Computed values

PBEsol run on Pt6Ni5P (Immm) finished: longitudinal acoustic velocity (polycrystalline average) = 4.626 km/s, transverse elastic wave velocity in the polycrystal = 2.143 km/s, elastic Debye temperature θ_D = 306.2 K